First-principles data

glassy Hf₀.₃₉Al₀.₃₁La₀.₃O₁.₆₉₅
functional: r2SCAN with HSE06's shift
remark: a learned potential made the glass
calculated Tauc gap: 5.80 eV
refractive index at 633 nm: 1.966

glassy HfAlOxNy (Hf:Al = 53:47, O:N = 80:20)
functional: r2SCAN+rVV10
remark: a learned potential made the glass
density: 7.208 g/cm³
Young's modulus: 163 GPa
mean coordination of the cations: 5.35
mean bond length: 2.006 Å
formation energy: -3.07 eV/atom

amorphous Ge34As10Se30Te26
functional: r2SCAN+rVV10
remark: a learned potential made the glass
density: 4.880 g/cm³
Young's modulus: 22.3 GPa
mean coordination: 2.76
mean bond length: 2.509 Å
formation energy: -0.0535 eV/atom

glassy Ge₀.₁₇As₀.₂₃Sb₀.₁₉Te₀.₄₁
functional: r2SCAN with HSE06's shift
remark: a learned potential made the glass; this method failed a lab check: Tauc gap, between like materials
calculated Tauc gap: 0.552 eV

amorphous Si46N25C24H5 at 2.540 g/cm³
functional: r2SCAN with HSE06's shift
remark: a learned potential made the glass; this method failed a lab check: refractive index
refractive index at 633 nm: 2.415

amorphous Ti55La45 oxide
functional: r2SCAN
remark: a learned potential made the glass
static dielectric constant: 25.1

amorphous Co74B20P6
functional: r2SCAN
remark: a learned potential made the glass
density: 8.128 g/cm³
mean coordination: 12.0
mean bond length: 2.392 Å
formation energy: -0.0264 eV/atom

amorphous Ta72Zn13Ba8Hf7 oxide
functional: r2SCAN+rVV10
remark: a learned potential made the glass
density: 7.535 g/cm³
Young's modulus: 90.8 GPa
mean coordination of the cations: 5.80
mean bond length: 2.076 Å
formation energy: -2.99 eV/atom